polar o-phase (Pca21) Hf0.5Zr0.5O2 (100) film with 6 layers of metal ions and vacuum on both sides, polar axis c, Hf and Zr in alternate planes, 1×2 cell, bare, doped with 2 Gd for Hf and 1 O vacancy per 51 Å² cell, dopants in the middle layers by r²SCAN+rVV10 (remark: not checked against measurements; the doped film is only metastable) -> average effective coordination number of Gd 6.0, mean Gd–ligand bond length 2.259 Å, average Bader charge of Gd 2.08 e, min. Gd–Gd pair distance 3.68 Å, nearest oxygen vacancy–gadolinium distance 2.06 Å, mean Δ(bond vector) far from dopants 0.13 Å
polar o-phase (Pca21) HfO2 (100) film with 6 layers of metal ions and vacuum on both sides, polar axis [001], bare (1×2) slab, 2 Gd on Hf sites and 1 oxygen vacancy per 51 Å², dopants in the topmost cation layer by r²SCAN+rVV10 (remark: not checked against measurements; the doped film is only metastable) -> average effective coordination number of Gd 4.55, mean Gd–ligand bond length 2.226 Å, average Bader charge of Gd 2.09 e, min. Gd–Gd pair distance 4.14 Å, nearest oxygen vacancy–gadolinium distance 2.08 Å, mean Δ(bond vector) far from dopants 0.01 Å
polar o-phase (Pca21) ZrO2 (100) film with 6 layers of metal ions and vacuum on both sides, polar axis c, 1×2 cell, bare, doped with 2 Gd for Zr and 1 O vacancy per 51 Å² cell, dopants in the middle layers by r²SCAN+rVV10 (remark: not checked against measurements; the doped film is only metastable) -> average effective coordination number of Gd 6.05, mean Gd–ligand bond length 2.260 Å, average Bader charge of Gd 2.08 e, min. Gd–Gd pair distance 3.70 Å, nearest oxygen vacancy–gadolinium distance 2.07 Å, mean Δ(bond vector) far from dopants 0.13 Å